DFT results

tetragonal intermetallic Ta4NbMo5 (P4/mmm) | r2SCAN | Ta 5d PDOS per atom integrated over occupied states: 3.9 | occupied Ta 5d band centre relative to E_F: -2.06 eV | Nb 4d PDOS per atom integrated over occupied states: 4.2 | occupied Nb 4d band centre relative to E_F: -2.04 eV | Mo 4d PDOS per atom integrated over occupied states: 5.3 | occupied Mo 4d band centre relative to E_F: -1.98 eV
Ru2ZrAl (Fm-3m) | r2SCAN | computed electronic band gap: 0.00 eV
Cs2PtAs2S6 (P-3) | r2SCAN+rVV10 | energy above the hull (EAH): 17 meV per atom | cohesive energy (E_coh): 3.63 eV atom⁻¹ | ρ_calc: 4.61 g/cc | SOC-corrected formation energy: -0.703 eV atom⁻¹
tetragonal intermetallic MoRu5Ga4 (P4/mmm) | r2SCAN | Mo 4d PDOS per atom integrated over occupied states: 5.0 | occupied Mo 4d band centre relative to E_F: -3.34 eV | Ru 4d PDOS per atom integrated over occupied states: 7.4 | occupied Ru 4d band centre relative to E_F: -2.41 eV | Ga 4s PDOS per atom integrated over occupied states: 0.9 | occupied Ga 4s band centre relative to E_F: -7.57 eV
CuCoTeO6 (Pc) | r2SCAN+U | hole mass along the b-axis: 2.3 mₑ | effective mass of holes at 3° to the bc-plane normal: 2.5 mₑ | m_h at 3° to [001]: 2.8 mₑ
Ba2PtAuAl4 (Amm2) | r2SCAN | d_NN(Pt–Al): 2.54 Å | d_NN(Au–Al): 2.60 Å | d_NN(Ba–Pt): 3.33 Å | d_NN(Ba–Au): 3.39 Å
double perovskite Ba2CdWO6 | HSE06 | computed direct gap E_g^dir: 4.74 eV | computed band-gap energy (incl. SOC): 4.45 eV | computed minimum direct band gap with spin-orbit coupling: 4.67 eV
MnCrNbO6 (P42nm) | r2SCAN+U shifted to the HSE06 gap | refractive index at 589 nm (E ⊥ c): 2.62 | RI at 589 nm (along c): 2.78